Simulation summary

amorphous oxide with a metal composition of In:Ga:Zn = 10:1:1, nearest metal to an H on metal at an O vacancy holding one H (charge -1; with two electrons trapped on metals) | r²SCAN (remark: such values missed their lab check, which had only other elements; a learned potential made the glass; most sites may ionize in a larger cell; some sites aren't minima in HSE06; some sites include a lasting rearrangement of the glass; most sites are probably less stable than at charge +1) | size of the quadrupole coupling C_Q of ¹¹⁵In (mean over 17 sites where that is In): 246 MHz | size of the quadrupole coupling C_Q of ¹¹⁵In (lowest of 17 sites where that is In): 69 MHz | size of the quadrupole coupling C_Q of ¹¹⁵In (highest of 17 sites where that is In): 437 MHz | scatter (1σ) of the size of the quadrupole coupling C_Q of ¹¹⁵In (over 17 sites where that is In): 104 MHz | size of the quadrupole coupling C_Q of ¹¹⁵In (mean over the 11 sites where it's bonded to 4 O and 1 H): 253 MHz | size of the quadrupole coupling C_Q of ¹¹⁵In (mean over the 6 sites where it's bonded to 5 O and 1 H): 233 MHz
a-In-Zn-O (cation ratio In:Zn = 2:1), metal atom (of those within 4 Å) whose 1s level changes most at an O vacancy (charge +2) | HSE06 on r2SCAN geometries (remark: such values missed their lab check, which had only other elements; a learned potential made the glass; some sites aren't minima in HSE06; some sites include a lasting rearrangement of the glass) | size of the quadrupole coupling C_Q of ¹¹⁵In (mean over 24 sites where that is In): 265 MHz | size of the quadrupole coupling C_Q of ¹¹⁵In (lowest of 24 sites where that is In): 145 MHz | size of the quadrupole coupling C_Q of ¹¹⁵In (highest of 24 sites where that is In): 443 MHz | scatter (1σ) of the size of the quadrupole coupling C_Q of ¹¹⁵In (over 24 sites where that is In): 75 MHz | size of the quadrupole coupling C_Q of ¹¹⁵In (mean over the 5 sites where it's bonded to 4 O): 250 MHz | size of the quadrupole coupling C_Q of ¹¹⁵In (mean over the 16 sites where it's bonded to 5 O): 280 MHz
amorphous In-Ga-Zn oxide (In:Ga:Zn = 3:1:1), metal with a share of the trapped electrons at an O vacancy holding one H (charge -1; with two electrons trapped on metals) | HSE06 on r2SCAN geometries (remark: such values missed their lab check, which had only other elements; a learned potential made the glass; most sites may ionize in a larger cell; some sites include a lasting rearrangement of the glass; most sites are probably less stable than at charge +1) | size of the quadrupole coupling C_Q of ¹¹⁵In (mean over 33 sites where that is In): 286 MHz | size of the quadrupole coupling C_Q of ¹¹⁵In (lowest of 33 sites where that is In): 63 MHz | size of the quadrupole coupling C_Q of ¹¹⁵In (highest of 33 sites where that is In): 539 MHz | scatter (1σ) of the size of the quadrupole coupling C_Q of ¹¹⁵In (over 33 sites where that is In): 93 MHz | size of the quadrupole coupling C_Q of ¹¹⁵In (mean over the 7 sites where it's bonded to 3 O): 302 MHz | size of the quadrupole coupling C_Q of ¹¹⁵In (mean over the 21 sites where it's bonded to 4 O): 291 MHz